Calculated properties

Calculations on As1 Ga3 P1 Sb1 (space group P3m1, trigonal) with HISS yield a mean electron mass of 0.16 m_e.
Calculations on ordered In0.5Ga0.5S (space group Pmn21, orthorhombic) with DFT-r2SCAN yield a mean electron mass of 0.50 m_e.
Calculations on MgZn4Te2Se3 (space group Cm) with DFT-PBEsol yield a mean electron mass of 0.11 m_e.
Calculations on Ca2 Sr1 Te3 (space group P-3m1, trigonal) with GLLB-SC yield a mean electron mass of 0.37 m_e.
With r2SCAN+D3(BJ)-ATM, we obtain for CaZnCl4 (space group I41/a) (remark: doubtful) a mean electron mass of 0.44 m_e.
Calculations on ordered In0.25Al0.75P0.25Sb0.75 (space group Pmm2, orthorhombic) with OFR2 yield a mean electron mass of 0.13 m_e.
With MS1, we obtain for Be1 Mg1 P4 Sn2 (space group I-4, tetragonal) (remark: doubtful) a mean electron mass of 0.27 m_e.
With DFT (LDA), we obtain for TiIrZnAl (space group F-43m) (remark: doubtful: the gap is so narrow that the bands may be inverted) a mean electron mass of 1.21 m_e.
Calculations on Ag1 Cl2 Cu1 (space group P-4m2, tetragonal) with DFT-PBEsol yield a mean electron mass of 0.16 m_e.
With TASK, we obtain for Be2ZnCdS4 (space group Pc) a mean electron mass of 0.41 m_e.
Calculations on ScAlTa2O8 (space group P2/m) with DFT-r2SCAN (remark: doubtful) yield a mean electron mass of 0.96 m_e.
Calculations on Ca1 Hf2 Mg1 O6 (space group Imm2, orthorhombic) with DFT-HSE06 yield a mean electron mass of 0.60 m_e.
With vdW-DF, we obtain for Al1 F6 Rh1 (space group R-3, rhombohedral) (remark: doubtful) a mean electron mass of 5.63 m_e.
Calculations on Ba1 C1 Cs1 F1 O3 (space group P-6m2, hexagonal) with DFT-r2SCAN yield a mean electron mass of 0.54 m_e.
Calculations on Ba1 Bi2 O2 Sr1 Te3 (space group Cm, monoclinic) with DFT-PBEsol yield a mean electron mass of 0.41 m_e.
Calculations on Pd1 Se3 Sn1 (space group C2/m, monoclinic) with optB88-vdW yield a mean electron mass of 0.33 m_e.
With vdW-DF, we obtain for CaPdO3 (space group C2/m) a mean electron mass of 2.19 m_e.
With DFT-r2SCAN, we obtain for MgZn4O5 (space group I4/m) a mean electron mass of 0.25 m_e.
With DFT-PBEsol, we obtain for LiRhSSe (space group R3m) a mean electron mass of 0.31 m_e.
With DFT-HSE06, we obtain for HgIn4As4Se (space group R3m) (remark: doubtful: the gap is so narrow that the bands may be inverted) a mean electron mass of 0.02 m_e.
Calculations on ordered Zr0.5Ti0.5Br4 (space group P2, monoclinic) with optB88-vdW (remark: doubtful) yield a mean electron mass of 3.95 m_e.
Calculations on K4 O1 Pd2 S5 (space group Cm, monoclinic) with BLYP (remark: doubtful) yield a mean electron mass of 3.89 m_e.
With r2SCAN+rVV10+SOC, we obtain for Cd1 Cl6 Ge2 (space group C2/m, monoclinic) a mean electron mass of 0.70 m_e.
With r2SCAN+rVV10, we obtain for ordered CrSe0.25S1.75 (space group Cm, monoclinic) a mean electron mass of 1.21 m_e.
Calculations on Al1 Ga1 N5 Y3 (space group I4mm, tetragonal) with DFT-r2SCAN (remark: doubtful) yield a mean electron mass of 0.16 m_e.
Calculations on BaSnF4 (barium tetrafluorostannate) (space group Amm2, orthorhombic) with DFT-r2SCAN yield a mean electron mass of 0.58 m_e.
Calculations on ordered In0.4Ga0.2Al0.4P (space group I-4m2, tetragonal) with r2SCAN+D3(BJ) (remark: doubtful) yield a mean electron mass of 0.33 m_e.
With DFT-r2SCAN, we obtain for Be1 Cd3 S2 Te2 (space group R3m, rhombohedral) a mean electron mass of 0.15 m_e.
Calculations on As1 Ba1 Ga1 (space group P3m1, trigonal) with DFT (LDA) (remark: doubtful: the gap is so narrow that the bands may be inverted) yield a mean electron mass of 0.34 m_e.
With DFT-r2SCAN, we obtain for In2 S1 Se2 (space group Imm2, orthorhombic) a mean electron mass of 0.17 m_e.
With DFT-PBEsol, we obtain for Cl1 K2 O1 Rb1 (space group P4/mbm, tetragonal) a mean electron mass of 0.38 m_e.
Calculations on ordered In0.6Ga0.4P0.4Sb0.6 (space group C2, monoclinic) with DFT-r2SCAN yield a mean electron mass of 0.04 m_e.